Task: estimate the r²SCAN result for ScV$_{4}$Al$_{8}$ (I4/mmm).
Answer: net magnetization 0.0 Bohr magnetons per atom

Task: estimate the r²SCAN result for CaEu3N2H2 (Cm).
Answer: net magnetization 2.6 Bohr magnetons per atom

Task: estimate the r2SCAN+rVV10 result for RbTcBr$_{5}$ (C2/c).
Answer: net magnetization 0.0 Bohr magnetons per atom

Q: What does r²SCAN give for HfTaRu2 (Fm-3m)?
A: The net magnetization is 0.1 Bohr magnetons per atom.

Task: estimate the r²SCAN result for PuNi$_{4}$Au (F$\bar{4}$3m).
Answer: net magnetization 0.5 Bohr magnetons per atom

Q: What does r²SCAN give for LaFeAl (C2/m)?
A: The net magnetization is 0.0 Bohr magnetons per atom.

Q: What does r2SCAN+rVV10 give for RbAgPuBr$_{6}$ (P$\bar{3}$1c)?
A: The net magnetization is 0.0 Bohr magnetons per atom.

Q: What does r2SCAN+U give for Ba$_{2}$Mn(OH)$_{6}$ (P2$_{1}$/c)?
A: The net magnetization is 0.0 Bohr magnetons per atom.

Q: What does r2SCAN+rVV10 give for CoMnSe$_{4}$ (P2/m)?
A: The net magnetization is 0.4 Bohr magnetons per atom.

Q: What does r²SCAN give for Co5Ir (P-62m)?
A: The net magnetization is 1.6 Bohr magnetons per atom.

Q: What does r²SCAN give for K$_{3}$IrO$_{5}$ (P3$_{1}$21)?
A: The net magnetization is 0.0 Bohr magnetons per atom.

Task: estimate the r²SCAN result for Ca2Fe2P2N (C2/m).
Answer: net magnetization 0.0 Bohr magnetons per atom

Q: What does r²SCAN give for Ca$_{2}$AmNbO$_{6}$ (Pc)?
A: The net magnetization is 0.6 Bohr magnetons per atom.

Q: What does r²SCAN give for Fe$_{2}$IrPt (P4/mmm)?
A: The net magnetization is 0.0 Bohr magnetons per atom.

Task: estimate the r2SCAN+rVV10 result for C5H5CoN7O2 (P21/c).
Answer: net magnetization 0.1 Bohr magnetons per atom

Task: estimate the r²SCAN result for HfTa$_{2}$Fe$_{9}$ (R$\bar{3}$m).
Answer: net magnetization 1.5 Bohr magnetons per atom